Simulation summary

Crystal, System, Method, Remark, Result
"slab model of the cubic HfO2 (110) surface (Fm-3m, free-standing, 8 cation layers)", with 3 H2O taken up on each face per 36 Å² cell, r²SCAN+rVV10, "not checked against measurements; the film left that phase as it relaxed, and what it became depends on the search; some molecules are loosely bound and turn easily; sensitive to the arrangement of H", interlayer spacing between cation layers 1 and 2 (numbered from the surface with the higher vacuum level) 1.620 Å; interlayer spacing between cation layers 2 and 3 (numbered from the surface with the higher vacuum level) 2.029 Å; interlayer spacing between cation layers 3 and 4 (numbered from the surface with the higher vacuum level) 1.613 Å; interlayer spacing between cation layers 4 and 5 (numbered from the surface with the higher vacuum level) 2.031 Å; interlayer spacing between cation layers 5 and 6 (numbered from the surface with the higher vacuum level) 1.618 Å; interlayer spacing between cation layers 6 and 7 (numbered from the surface with the higher vacuum level) 2.017 Å
unsupported (100) nanosheet comprising 6 cationic layers of antipolar Pbca-ZrO2, "indexed on a 10.1 × 5.3 × 5.1 Å cell, with 2 HF taken up on each face per 27 Å² cell", r²SCAN+rVV10, not checked against measurements, "mean interplanar spacing of cation planes 1 and 2 over both film surfaces, indexed from each surface inwards 2.324 Å; mean interplanar spacing of cation planes 2 and 3 over both film surfaces, indexed from each surface inwards 2.709 Å; mean interplanar spacing of cation planes 3 and 4 over both film surfaces, indexed from each surface inwards 2.327 Å"
"freestanding (100)-oriented Hf0.5Zr0.5O2 thin film 2 cation layers thick, cut from the ferroelectric orthorhombic Pca2_1 phase", "polar axis c, Hf and Zr in alternate planes, with 2 × (O replaced by 2 F) on each face per 26 Å² cell", r²SCAN+rVV10, not checked against measurements, "interplanar spacing of cation planes 1 and 2, indexed from the surface the polarization points toward 2.669 Å"